Calculated properties

We ran r²SCAN on Zn<sub>2</sub>SnSiBiAs<sub>3</sub> [P1] (remark: without LO-TO splitting) and found that its top optical phonon is 363 cm⁻¹.
We ran DFT-LDA on SiGe<sub>4</sub>C [P3m1] (ε_[1-100] = +1.5%, uniaxial) (remark: without LO-TO splitting) and found that its top optical phonon is 652 cm⁻¹.
We ran BEEF-vdW on Ga<sub>2</sub>Mg<sub>2</sub>S<sub>5</sub> [P-3m1] (remark: without LO-TO splitting) and found that its top optical phonon is 445 cm⁻¹.
When W2Ru [Cmmm] is calculated with MACE-MPA-0 (machine-learned potential) (remark: without LO-TO splitting), the top optical phonon is 177 cm⁻¹.
When YLi<sub>2</sub>RbCl<sub>6</sub> [R-3] (P = 2 GPa) is calculated with r2SCAN+D3(BJ)-ATM (remark: without LO-TO splitting), the top optical phonon is 346 cm⁻¹.
We ran r²SCAN on ordered Cd<sub>0.4</sub>Zn<sub>0.6</sub>Se<sub>0.8</sub>Te<sub>0.2</sub> [R3m] (using the Mg<sub>2</sub>Zn<sub>3</sub>Se<sub>4</sub>Te cell parameters) (remark: without LO-TO splitting) and found that its top optical phonon is 241 cm⁻¹.
We ran HSE on Cu2Ga3 [P-3m1] (+1.5% uniaxial strain along [0001]) (remark: without LO-TO splitting) and found that its top optical phonon is 208 cm⁻¹.
We ran PBEsol+D3(BJ)-ATM on Al<sub>3</sub>BN<sub>3</sub>P [P3m1] (using the Ga<sub>3</sub>BN<sub>3</sub>P cell parameters) (remark: without LO-TO splitting) and found that its top optical phonon is 870 cm⁻¹.
When ZnCu<sub>2</sub>SiSe<sub>2</sub>Te<sub>2</sub> [Fmm2] is calculated with DFT-LDA (remark: without LO-TO splitting), the top optical phonon is 373 cm⁻¹.
We ran MACE-MPA-0 (machine-learned potential) on TaMnRu2 [P4/mmm] (remark: without LO-TO splitting) and found that its top optical phonon is 232 cm⁻¹.
We ran MEAM (force field) on MnFe7 [Fm-3m] (on the lattice of MnNi7) (remark: without LO-TO splitting) and found that its top optical phonon is 298 cm⁻¹.
We ran r²SCAN on Bi<sub>2</sub>O<sub>2</sub>Se [I4/mmm] (remark: without LO-TO splitting) and found that its top optical phonon is 434 cm⁻¹.
When ordered CdSn<sub>0.5</sub>Si<sub>0.5</sub>P<sub>2</sub> [I-4] (ε<sub>biax</sub> = +2.4% in the (110) plane) is calculated with r²SCAN (remark: without LO-TO splitting), the top optical phonon is 441 cm⁻¹.
When BeCdZn2Se4 [Pmm2] is calculated with GGA-PBEsol (remark: without LO-TO splitting), the top optical phonon is 491 cm⁻¹.
We ran GGA-PBEsol on CrZnO<sub>3</sub> [R-3] (remark: without LO-TO splitting) and found that its top optical phonon is 641 cm⁻¹.
We ran GGA-PBEsol on rock-salt MgSe [Fm-3m] (remark: without LO-TO splitting) and found that its top optical phonon is 190 cm⁻¹.
We ran GGA-PBEsol on NbBaNO<sub>2</sub> [P4mm] (remark: without LO-TO splitting) and found that its top optical phonon is 752 cm⁻¹.
When TiC [P-6m2] (using the TiN cell parameters) is calculated with HSE (remark: without LO-TO splitting), the top optical phonon is 289 cm⁻¹.
When HgPbTe<sub>2</sub> [Pmn2<sub>1</sub>] (P = 1 GPa) is calculated with r²SCAN (remark: without LO-TO splitting), the top optical phonon is 141 cm⁻¹.
When Sr<sub>4</sub>GeTeI<sub>2</sub> [P2/m] (+3% uniaxial deformation along [100], cell otherwise fixed) is calculated with GGA-PBEsol (remark: without LO-TO splitting), the top optical phonon is 158 cm⁻¹.
When ordered In<sub>0.5</sub>Ga<sub>0.5</sub>P<sub>0.75</sub>As<sub>0.25</sub> [Cmm2] is calculated with r²SCAN (remark: without LO-TO splitting), the top optical phonon is 340 cm⁻¹.
We ran MACE-MPA-0 (machine-learned potential) on TiNiCuAl [F-43m] (-1% biaxial strain in the (001) plane) (remark: without LO-TO splitting) and found that its top optical phonon is 290 cm⁻¹.
When AlPt<sub>2</sub>Ta [P4/mmm] is calculated with r²SCAN (remark: without LO-TO splitting), the top optical phonon is 311 cm⁻¹.
We ran GGA-PBEsol on FeSi-type RuSi [P2<sub>1</sub>3] (ε_[110] = -0.5%, uniaxial) (remark: without LO-TO splitting) and found that its top optical phonon is 448 cm⁻¹.